First-principles data

At the DFT (r2SCAN) level, Nd3Ni6Ga2 in Im-3m shows an absorption cross section per particle volume (C_abs/V) for a small sphere immersed in water, 400 to 700 nm of 17 μm²/μm³ and an absorption cross section per particle volume (C_abs/V) for a small sphere immersed in water, 700 to 1350 nm of 3.5 μm²/μm³.
At the DFT (r2SCAN) level, Ba₂Pt₅P in I4mm shows a N(EF) of 0.19 per eV per atom.
At the DFT (r2SCAN) level, MgCu₃ in I4/mmm shows a copper 3d density of states at the Fermi energy per eV per copper atom of 0.079.
At the DFT (r2SCAN) level, RhIr₅Ga₆ in Cmmm shows a nearest-neighbour bond length d(Rh–Ga) of 2.60 Å and a nearest-neighbour bond length d(Ir–Ga) of 2.61 Å.
At the r²SCAN+rVV10 level, TiS₂Cl₂ in C2/m shows a ΔE_hull of 9 meV per atom, a cohesive energy (E_coh) of 4.14 eV per atom and a crystallographic density Dx of 2.86 g/cm3.
At the r²SCAN+rVV10 shifted to the HSE06 gap level, C₁₀H₁₂I₄N₂Pb in P2₁/c shows a n (λ = 589 nm, E at 38° to c) of 2.27, a refractive index at 589 nm for light polarized along b of 2.30 and an index of refraction at 38° to the a-axis for a wavelength of 589 nm of 2.33.
According to DFT (r2SCAN), FeRhAl₂ in I4/mmm has an imaginary part of the interband dielectric function at 0.5 eV of 16, an imaginary part of the interband dielectric function at 0.75 eV of 24, an imaginary part of the interband dielectric function at 1 eV of 28, an imaginary part of the interband dielectric function at 1.25 eV of 30, an imaginary part of the interband dielectric function at 1.5 eV of 36 and an imaginary part of the interband dielectric function at 2 eV of 21.
At the DFT (r2SCAN) level, Sr₂Ag₆Sn in P3̄m1 shows a Vzz(Sr) of -0.39 ×10²¹ V/m², a Sr-site field-gradient asymmetry parameter of 0.00, an absolute value of the nuclear quadrupole coupling constant of strontium of 2.86 MHz, a highest Sr NQR frequency of 0.476 MHz, a Vzz(Ag) of 5.63 ×10²¹ V/m² and an Ag-site field-gradient asymmetry parameter of 0.62.